First-principles data

TS‡ of the gas-phase silylation SiH$_{4}$ + Sn(N(CH$_{3}$)$_{2}$)4 → HN(CH$_{3}$)$_{2}$ + Sn(N(CH$_{3}$)$_{2}$)3(SiH$_{3}$), singlet pathway | ωB97X-D3(BJ) | Sn-N distance (breaking bond) 2.13 Å | Sn-N Mayer bond order (breaking bond) 0.61 | H-Si distance (breaking bond) 2.03 Å | H-Si Mayer bond order (breaking bond) 0.61 | Sn-Si distance (forming bond) 3.79 Å | Sn-Si Mayer bond order (forming bond) 0.15